## SrAgAu4 (space group P-6m2)
HSE06 hybrid DFT results
remark: doubtful: it includes the strain energy of another functional's geometry
enthalpy of formation: -0.4 eV per atom

## tetragonal LaPt₂Ga₂ (space group P4/nmm, tetragonal)
SevenNet-0 (machine-learned potential) results
enthalpy of formation: -1.0 eV per atom

## tetragonal Ni₃HgGa₂ (space group P4/mmm, tetragonal)
r2SCAN meta-GGA results
enthalpy of formation: -0.2 eV per atom

## orthorhombic MoSi (space group Pnma, orthorhombic)
DFT (PBEsol) results
enthalpy of formation: -0.3 eV per atom